Computed values

crystal & space group & case & method & remark & result \\
\hline
3C-SiC & F-43m & W on Si's site, charge +2, no free-carrier scattering & r2SCAN + T-matrix and Boltzmann transport & this method missed its lab check on dopants that give free carriers; the defect's scattering is probably a little low; rough, as it's largely extrapolated to long waves & κ$_{L}$ at 300 K with 1 × 10²¹ defects/cm³ 44.8 W/(m·K) \\
C & Fd-3m, No. 227 & substitutional vanadium, charge -1, 2 unpaired electrons, no free-carrier scattering, 1e20 defects/cm³ & PBEsol (partly with r2SCAN force constants) + T-matrix and Boltzmann transport & the same calculation in r2SCAN missed its lab check on dopants that give free carriers; leaves out scattering by the defect's spin or reorientation; from a small supercell, whose images affect the defect strongly & lattice thermal conductivity at 300 K with defect scattering from the mass difference only 715 W/(m·K); lattice thermal conductivity at 300 K with defect scattering from force-constant changes only 686 W/(m·K) \\
MgO & Fm-3m & P on O's site, charge -1, no free-carrier scattering, 1e20 defects/cm³ & PBEsol (partly with r2SCAN force constants) + T-matrix and Boltzmann transport & the same calculation in r2SCAN missed its lab check on dopants that give free carriers; the defect's scattering is probably a little low & lattice thermal conductivity at 300 K with defect scattering from force-constant changes only 37.8 W/(m·K) \\
beta-Si$_{3}$N$_{4}$ & - & In$_{Si}$, charge -3, In relaxed off the site, like an interstitial beside a vacancy, no free-carrier scattering, averaged over directions & r2SCAN + T-matrix and Boltzmann transport & this method missed its lab check on dopants that give free carriers; the defect's scattering is probably a little low; this method makes the pure crystal's conductivity far too high & κ$_{ph}$ (T = 300 K, n$_{def}$ = 1 × 10¹⁷ cm⁻³) 203 W/(m·K); lattice thermal conductivity at 300 K for a defect concentration of 1 × 10¹⁸ cm⁻³ 192 W/(m·K); lattice thermal conductivity at 300 K for a defect concentration of 1 × 10¹⁹ cm⁻³ 144 W/(m·K); κ$_{ph}$ (T = 300 K, N$_{def}$ = 1 × 10²⁰ cm⁻³) 59.4 W/(m·K) \\
monoclinic HfO2 & P21/c & Ti on Hf's site, neutral, 1e20 defects/cm³, axes a < b < c & PBEsol (partly with r2SCAN force constants) + T-matrix and Boltzmann transport & the same calculation in r2SCAN missed its lab check; the host's anharmonic force constants fit less well than usual & lattice thermal conductivity along the a axis at 300 K 12.2 W/(m·K); κ$_{L}$ along b at 300 K 14.0 W/(m·K); lattice thermal conductivity κ$_{L}$ along c* at 300 K 10.6 W/(m·K) \\
GaN & - & Au$_{Ga}$, charge +1, 3 unpaired electrons, no free-carrier scattering, 1e20 defects/cm³, averaged over directions & PBEsol (partly with r2SCAN force constants) + T-matrix and Boltzmann transport & the same calculation in r2SCAN missed its lab check on dopants that give free carriers; leaves out scattering by the defect's spin or reorientation; from a small supercell, whose images affect the defect strongly & lattice thermal conductivity at 300 K with defect scattering from the mass difference only 105 W/(m·K) \\
ZnInGaO4 & R3m & vacancy on O's site, ordered model, (1 Ga + 3 In)-coordinated O site, neutral, 1e20 defects/cm³, averaged over directions & r2SCAN + T-matrix and Boltzmann transport & this method missed its lab check; the real, disordered material conducts heat much less well; a lower structure may have been missed; this charge state may not be the stable one & lattice contribution to thermal conductivity at 300 K including boundary scattering with L$_{b}$ = 20 nm 4.79 W/(m·K); lattice contribution to thermal conductivity at 300 K including boundary scattering with L$_{b}$ = 100 nm 7.56 W/(m·K); lattice contribution to thermal conductivity at 300 K including boundary scattering with L$_{b}$ = 1000 nm 12.0 W/(m·K) \\
alpha-Al2O3 & R-3c & Bi on Al's site, neutral, 1e20 defects/cm³, averaged over directions & PBEsol (partly with r2SCAN force constants) + T-matrix and Boltzmann transport & the same calculation in r2SCAN missed its lab check; may not be converged in the phonon mesh & lattice thermal conductivity at 300 K with defect scattering from the mass difference only 25.5 W/(m·K); lattice thermal conductivity at 300 K with defect scattering from force-constant changes only 29.2 W/(m·K) \\
cubic BAs & F-43m & P on B's site, neutral, 1e20 defects/cm³ & r2SCAN + T-matrix and Boltzmann transport & this method missed its lab check; rough, as its electronic state depends on the k-points & lattice thermal conductivity at 300 K with defect scattering from the mass difference only 751 W/(m·K); lattice thermal conductivity at 300 K with defect scattering from force-constant changes only 99.2 W/(m·K) \\
β-Ga$_{2}$O$_{3}$ & - & Au$_{Ga}$, octahedral Ga site, charge +2, no free-carrier scattering, 1e20 defects/cm³, axes b < c < a & HSE06 (partly with r2SCAN force constants) + T-matrix and Boltzmann transport & the same calculation in r2SCAN missed its lab check on dopants that give free carriers; the defect's scattering is probably a little low & lattice thermal conductivity along the a axis at 300 K 10.8 W/(m·K); κ$_{L}$ along b at 300 K 16.8 W/(m·K); lattice thermal conductivity κ$_{L}$ along c* at 300 K 14.3 W/(m·K) \\
Si & - & O$_{Si}$, neutral, O relaxed off the site, like an interstitial beside a vacancy, 1e20 defects/cm³ & HSE06 (partly with r2SCAN force constants) + T-matrix and Boltzmann transport & the same calculation in r2SCAN missed its lab check; from a small supercell, whose images affect the defect strongly & lattice thermal conductivity at 300 K with defect scattering from the mass difference only 161 W/(m·K); lattice thermal conductivity at 300 K with defect scattering from force-constant changes only 51.6 W/(m·K) \\
AlN & - & Na$_{i}$, charge +1, no free-carrier scattering, 1e20 defects/cm³, averaged over directions & PBEsol (partly with r2SCAN force constants) + T-matrix and Boltzmann transport & the same calculation in r2SCAN missed its lab check on dopants that give free carriers; the defect's scattering is probably a little low & κ$_{L}$ (300 K, massless defect, IFC perturbation only) 204 W/(m·K) \\